[PBEsol] Li2BaCaSb2 in P-3m1 (remark: without LO-TO splitting): top optical phonon = 369 cm⁻¹
[PET-MAD-S 1.6+D3(BJ) (machine-learned potential)] silicon tetraiodide (SiI4) in I-42m, tetragonal (remark: without LO-TO splitting): top optical phonon = 386 cm⁻¹
[r2SCAN] FrCsAt2 in P4/mmm, tetragonal, -0.8% biaxial strain in the (001) plane (remark: without LO-TO splitting): top optical phonon = 54 cm⁻¹
[r2SCAN] ZnAg3 in Pm-3m (remark: without LO-TO splitting): top optical phonon = 169 cm⁻¹
[optB88-vdW] La2IrTe (lanthanum iridium telluride) in R-3m, rhombohedral (remark: without LO-TO splitting): top optical phonon = 150 cm⁻¹
[HSE06] HfMn3CuZn in R3m (remark: without LO-TO splitting): top optical phonon = 353 cm⁻¹
[PBEsol] CaCdOSe in P6_3mc, hexagonal (remark: without LO-TO splitting): top optical phonon = 526 cm⁻¹
[PET-MAD-S 1.6 (machine-learned potential)] HgMg2S2Te in P3m1, trigonal (remark: without LO-TO splitting): top optical phonon = 377 cm⁻¹
[PBEsol] InGaPAs in R3m, rhombohedral, -4.5% biaxial strain in the (0001) plane (remark: without LO-TO splitting): top optical phonon = 371 cm⁻¹
[SevenNet-0 (machine-learned potential)] La2RhNiB2N2 in P-4m2, tetragonal (remark: without LO-TO splitting): top optical phonon = 1022 cm⁻¹
[rVV10] HSbS2 in C2/m, monoclinic, +0.8% biaxial strain in the (010) plane (remark: without LO-TO splitting): top optical phonon = 2496 cm⁻¹
[r2SCAN+D3(BJ)] P2Se in P2_1/m, monoclinic (remark: without LO-TO splitting): top optical phonon = 462 cm⁻¹
[r2SCAN] HfTiCu in I4mm (remark: without LO-TO splitting): top optical phonon = 246 cm⁻¹
[r2SCAN] MoSi2-type Au2Al in I4/mmm, tetragonal, +2% biaxial strain in the (110) plane (remark: without LO-TO splitting): top optical phonon = 227 cm⁻¹
[PBEsol] copper aluminum diselenide (CuAlSe2) in P4_2/m, tetragonal (remark: without LO-TO splitting): top optical phonon = 426 cm⁻¹
[SOGGA] Fr3CsBr4I4 in Amm2, orthorhombic (remark: without LO-TO splitting): top optical phonon = 198 cm⁻¹